compound & symmetry & case & functional & shortest H-Ir distance [Å] & distance of H from the nearest ideal Ir site [Å] & length of H's hop [Å] \\
\hline
iridium & Fm$\bar{3}$m & H$_\text{i}$ diffusion, highest saddle point along the three-dimensional migration path, H with 3 Ir in its first coordination shell & r2SCAN & 1.69 & 1.57 & 1.67 \\